Computed values

RhRuTe<sub>4</sub> (P2<sub>1</sub>/c); MACE-MPA-0 (machine-learned potential); shear modulus (VRH average): 62.18 GPa; Young's modulus (Voigt–Reuss–Hill average): 153.6 GPa; Poisson's ratio (Voigt–Reuss–Hill average): 0.235; aggregate compressional wave velocity V<sub>P</sub>: 4.539 km s⁻¹; transverse elastic wave velocity in the polycrystal: 2.670 km s⁻¹; elastic-constant Debye temperature T<sub>D</sub>: 311.3 K
Sr2CoOsO6 (I4/m), (100) surface, 11.0 Å film; SOGGA (remark: doubtful); electronic DOS in a window of about ±0.2 eV centered on the Fermi energy: 0.648 states/eV per atom; DOS spin polarization near E<sub>F</sub>: 39.98 %; maximum local spin moment: 2.351 μ_B
CaCsH<sub>4</sub>Rb (Cmcm); revM06; calculated band gap: 5.7 eV
H<sub>3</sub>NbSe<sub>6</sub>Ta<sub>2</sub> (Cm); r2SCAN+rVV10 (remark: doubtful: it includes the strain energy of another functional's geometry); formation enthalpy: -0.8 eV atom⁻¹
Ag<sub>4</sub>Se<sub>4</sub>Ti (I-4); DFT-HSE06; calculated largest E<sub>g</sub> near the Fermi energy: 1.942 eV; calculated energy gap between occupied and unoccupied states: 1.942 eV
GaAl2N2As (P1), neutral As vacancy (site 1 of 2), 24-atom cell, from the pure elements; optB88-vdW (remark: doubtful: it includes the strain energy of another functional's geometry); ΔE<sub>f</sub>: 0.8 eV
Ta<sub>3</sub>W (R-3m), neutral H in an interstitial position, 32-atom cell, W-rich; DFT-r2SCAN; ΔE<sub>f</sub>: -0.3 eV
ScAgGa (P31m), Au substituting for Ag (next to 3 Ga and 6 Sc), 1 in 9; vdW-DF-C09; electronic DOS in a window of about ±0.4 eV centered on the Fermi energy: 0.476 states/eV per atom
HfO<sub>8</sub>P<sub>2</sub>Sr (C2/m), substitutional Ge on the P site, 1 in 6; DFT-HSE06; calculated largest E<sub>g</sub> near the Fermi energy: 4.319 eV; calculated energy gap between occupied and unoccupied states: 2.435 eV; total magnetization of the cell: 1 μ_B; maximum local spin moment: 0.798 μ_B
CGaNb<sub>2</sub> MAX phase, substitutional Ge on the C site, 1 in 8; DFT-HSE06; electronic DOS in a window of about ±0.4 eV centered on the Fermi energy: 0.359 states/eV per atom
Ga<sub>3</sub>RhSc<sub>3</sub>Si<sub>2</sub> (P31m), substitutional Mg on the Sc site, 1 in 9; SOGGA (remark: doubtful: it includes the strain energy of another functional's geometry); substitution energy: 1.5 eV
MgCoAs (Pnma), (010) surface, 5.9 Å film; DFT-r2SCAN; mean nearest-neighbour (NN) spacing: 2.424 Å; film thickness measured between the outermost atomic centers: 4.405 Å; separation of the closest pair of atoms: 2.240 Å